DFT results

CsCu3O2 (P-3m1) by r2SCAN -> mean Bader basin volume V_Bader of Cs 38.5 Å^3, mean Bader basin volume V_Bader of Cu 18.6 Å^3, mean Bader basin volume V_Bader of O 16.0 Å^3
AgZn4Ga3 (C2/m) by r2SCAN -> mean Bader basin volume V_Bader of Ag 18.7 Å^3, mean Bader basin volume V_Bader of Zn 14.9 Å^3, mean Bader basin volume V_Bader of Ga 16.8 Å^3
Cs4Fe2S5 (P-1) by r²SCAN+rVV10 -> mean Bader basin volume V_Bader of Cs 37.4 Å^3, mean Bader basin volume V_Bader of Fe 11.9 Å^3, mean Bader basin volume V_Bader of S 34.1 Å^3
Ba2(CN2)BrCl (Cm) by r²SCAN+rVV10 -> mean Bader basin volume V_Bader of Ba 26.6 Å^3, mean Bader basin volume V_Bader of C 7.3 Å^3, mean Bader basin volume V_Bader of N 19.2 Å^3, mean Bader basin volume V_Bader of Br 39.2 Å^3, mean Bader basin volume V_Bader of Cl 35.2 Å^3
Co2AlSi (P4/mmm) by r2SCAN -> mean Bader basin volume V_Bader of Co 13.7 Å^3, mean Bader basin volume V_Bader of Al 4.2 Å^3, mean Bader basin volume V_Bader of Si 11.7 Å^3
ScCo4Si2 (P42/mnm) by r2SCAN -> mean Bader basin volume V_Bader of Sc 10.4 Å^3, mean Bader basin volume V_Bader of Co 12.2 Å^3, mean Bader basin volume V_Bader of Si 14.5 Å^3
ErBiCl6 (C2) by r²SCAN+rVV10 -> mean Bader basin volume V_Bader of Er 14.2 Å^3, mean Bader basin volume V_Bader of Bi 20.2 Å^3, mean Bader basin volume V_Bader of Cl 33.4 Å^3
Ti2CrNi (Fm-3m) by r2SCAN -> mean Bader basin volume V_Bader of Ti 10.3 Å^3, mean Bader basin volume V_Bader of Cr 15.8 Å^3, mean Bader basin volume V_Bader of Ni 17.2 Å^3
palladous sulfate (C2/c) by r2SCAN -> mean Bader basin volume V_Bader of Pd 19.1 Å^3, mean Bader basin volume V_Bader of S 3.5 Å^3, mean Bader basin volume V_Bader of O 15.2 Å^3
NiNpMoO6 (P-31c) by r²SCAN+U -> mean Bader basin volume V_Bader of Ni 8.6 Å^3, mean Bader basin volume V_Bader of Np 13.9 Å^3, mean Bader basin volume V_Bader of Mo 10.4 Å^3, mean Bader basin volume V_Bader of O 12.0 Å^3
Sr3Au5 (Cmcm) by r2SCAN -> mean Bader basin volume V_Bader of Sr 19.7 Å^3, mean Bader basin volume V_Bader of Au 30.3 Å^3
Hf2NbCo2 (Immm) by r2SCAN -> mean Bader basin volume V_Bader of Hf 15.1 Å^3, mean Bader basin volume V_Bader of Nb 17.3 Å^3, mean Bader basin volume V_Bader of Co 17.4 Å^3
Ru2GaAl (P4/mmm) by r2SCAN -> mean Bader basin volume V_Bader of Ru 18.9 Å^3, mean Bader basin volume V_Bader of Ga 10.8 Å^3, mean Bader basin volume V_Bader of Al 5.0 Å^3
C15H18Cl2O (C2) by r²SCAN+rVV10 -> mean Bader basin volume V_Bader of C 9.5 Å^3, mean Bader basin volume V_Bader of H 6.7 Å^3, mean Bader basin volume V_Bader of O 13.1 Å^3, mean Bader basin volume V_Bader of Cl 29.9 Å^3
SnSbSe (R-3m) by r²SCAN+rVV10 -> mean Bader basin volume V_Bader of Sn 24.2 Å^3, mean Bader basin volume V_Bader of Sb 29.8 Å^3, mean Bader basin volume V_Bader of Se 35.3 Å^3
MgAgZn (P-6m2) by r2SCAN -> mean Bader basin volume V_Bader of Mg 6.4 Å^3, mean Bader basin volume V_Bader of Ag 25.3 Å^3, mean Bader basin volume V_Bader of Zn 20.2 Å^3
Ca2Au3Al4Ge2 (Cmmm) by r2SCAN -> mean Bader basin volume V_Bader of Ca 14.4 Å^3, mean Bader basin volume V_Bader of Au 35.9 Å^3, mean Bader basin volume V_Bader of Al 8.2 Å^3, mean Bader basin volume V_Bader of Ge 26.1 Å^3
Cu3Sn(PO4)4 (Pm) by r2SCAN -> mean Bader basin volume V_Bader of Cu 10.2 Å^3, mean Bader basin volume V_Bader of Sn 10.3 Å^3, mean Bader basin volume V_Bader of P 2.8 Å^3, mean Bader basin volume V_Bader of O 15.1 Å^3
MgZn2O3 (Imm2) by r2SCAN -> mean Bader basin volume V_Bader of Mg 5.0 Å^3, mean Bader basin volume V_Bader of Zn 10.7 Å^3, mean Bader basin volume V_Bader of O 14.8 Å^3
PrNi2Sb2 (P4/nmm) by r2SCAN -> mean Bader basin volume V_Bader of Pr 21.0 Å^3, mean Bader basin volume V_Bader of Ni 15.2 Å^3, mean Bader basin volume V_Bader of Sb 24.1 Å^3
V3SiC2 (P63/mmc) by r2SCAN -> mean Bader basin volume V_Bader of V 8.3 Å^3, mean Bader basin volume V_Bader of Si 17.0 Å^3, mean Bader basin volume V_Bader of C 10.4 Å^3
RhPt6Cu5 (Immm) by r2SCAN -> mean Bader basin volume V_Bader of Rh 13.7 Å^3, mean Bader basin volume V_Bader of Pt 16.7 Å^3, mean Bader basin volume V_Bader of Cu 10.1 Å^3
Sr2La3NpN6 (C2/m) by r2SCAN -> mean Bader basin volume V_Bader of Sr 17.5 Å^3, mean Bader basin volume V_Bader of La 20.6 Å^3, mean Bader basin volume V_Bader of Np 17.0 Å^3, mean Bader basin volume V_Bader of N 16.8 Å^3
BiMg2O2(AsO4) (Cmcm) by r2SCAN -> mean Bader basin volume V_Bader of Bi 21.1 Å^3, mean Bader basin volume V_Bader of Mg 4.9 Å^3, mean Bader basin volume V_Bader of As 7.4 Å^3, mean Bader basin volume V_Bader of O 15.4 Å^3